First-principles data

r²SCAN on HSE06 geometries gives a carbon–indium defect pair (C_{Si}–In_{Si}) in silicon-I (charge 0, spin 1/2, about Cs symmetry) (remark: the cell is far too small for this state) an integrated spin density summed over all C sites of 0.01 electrons, an integrated spin density summed over all In sites of 0.04 electrons and an integrated spin density summed over all Si sites of 0.95 electrons.
PBEsol gives a titanium–vacancy defect pair (Tiᵢ–V_{Ni}) in nickel disilicide (#225) (in a hole beside the vacant site) (remark: not checked against measurements; the real crystal may never be dilute in its defects) a formation energy relative to that of Ti on Ni's site of -0.50 eV, a relative formation energy of Ti (most stable site = 0) under extreme Ni-rich conditions, at which a native defect forms at no energy cost of 1.27 eV, a relative formation energy of Ti (most stable site = 0) under extreme Si-rich conditions, at which a native defect forms at no energy cost of 0.00 eV and a relative formation energy of Ti (most stable site = 0) at chemical potentials midway between the two limits of 0.56 eV.
LAK on r²SCAN geometries gives Pb-doped 3C-SiC (F-43m) with 3.12% of the C sites substituted (1.5×10²¹ cm⁻³) (periodic array of neutral dopants, at the undoped r2SCAN lattice, no spin-orbit coupling) (remark: not checked against measurements; the valence band edge is ill-defined) a calculated band centre of the Pb p gap band above the VBM of 0.98 eV, a calculated Pb-p impurity band bottom relative to E_V of 0.62 eV, a calculated top of the Pb p level in the gap, above the valence band edge of 1.27 eV, an occupancy of the Pb p level in the band gap of 100 % and a fraction of the Pb p level in the band gap residing on Pb of 32 %.
RPBE on rescaled rev-vdW-DF2 geometries gives subsurface S_i in Ta(110) (1.6 S atoms/nm², most stable site up to 2.15 Å deep) (remark: the same calculation in rev-vdW-DF2 missed its lab check on pure metals; a host atom moved far off its site) a S incorporation energy referenced to gaseous H₂S minus H₂ (negative means exothermic) of 0.14 eV and an energy relative to the S adatom of 3.15 eV.